Simulation summary

wurtzite AlN (P6<sub>3</sub>mc), S<sub>N</sub>–Li<sub>Al</sub> pair, charge +2, spin 3/2, about C3v symmetry, nucleus: Al with 4 N at 1.87 to 1.89 Å, 1.89 Å from the atom with the most spin, mean of 6 alike by DD-PBE0 on HSE06 geometries (remark: the ground state is unsure; the sign means little, as η is near 1) → quadrupole coupling eQVzz/h of ²⁷Al -3.60 MHz
α-Al<sub>2</sub>O<sub>3</sub> (R-3c), Zr<sub>Al</sub>–Ca<sub>Al</sub> pair, charge +1, spin 1/2, about C1 symmetry, nucleus: Al with 6 O at 1.80 to 2.01 Å, 1.97 Å from the atom with the most spin by DD-PBE0 on HSE06 geometries → quadrupole coupling eQVzz/h of ²⁷Al 4.80 MHz, net spin on the atom (in its Voronoi cell) -0.008 electrons